DFT results

At the rev-vdW-DF2 level, the (11-20) face of hexagonal ordered ZrZnGa<sub>0.5</sub>Al<sub>0.5</sub> (#187) (8.5 Å thick film) shows a work function φ of 4.58 eV.
At the r2SCAN meta-GGA level, the (110) face of L21 MnCu<sub>2</sub>Al (8.3 Å thick film) shows a work function φ of 4.52 eV.
According to DFT (PBEsol), the (100) face of tetragonal SrCuRhSb<sub>2</sub> (#129) (9.1 Å thick film) has a work function φ of 4.01 eV.
According to AM05, the (100) face of monoclinic Hf<sub>2</sub>PdSi<sub>2</sub> (#12) (17.9 Å thick film) has a work function φ of 3.74 eV.
According to HSE06 hybrid DFT, P<sub>As</sub> in a sheet of SnAsTe<sub>3</sub> (1 of 7 replaced) (remark: doubtful: the cells may differ in a second way, such as a distortion that only some of them made, so their differences needn't come from the stated change) has a work function φ of 5.06 eV.
According to DFT (PBEsol), the (001) face of monoclinic Zr<sub>5</sub>Ni<sub>2</sub> (#15) (9.3 Å thick film) has a work function φ of 3.74 eV.
According to HSE06 hybrid DFT, the (110) face of tetragonal Hf<sub>3</sub>Cu (#123) (4.4 Å thick film) has a work function φ of 4.02 eV.
At the HSE06 hybrid DFT level, the (110) surface of MoCoGa (F-43m) (5.9 Å film) shows a work function φ of 4.35 eV.
According to DFT (PBEsol), the (110) face of tetragonal Mg<sub>3</sub>TaPd<sub>4</sub> (#123) (4.1 Å thick film) has a work function φ of 4.06 eV.
According to vdW-DF2, the (001) face of orthorhombic Zr<sub>6</sub>N<sub>2</sub>O (#58) (14.6 Å thick film) has a work function φ of 3.50 eV.
According to DFT (PBEsol), the (100) surface of GdCu2Ge2 (I4/mmm) (4.0 Å film) has a work function φ of 4.22 eV.
At the DFT (PBEsol) level, the (110) face of tetragonal ZrW<sub>2</sub>MoN<sub>2</sub> (#99) (4.3 Å thick film) shows a work function φ of 4.03 eV.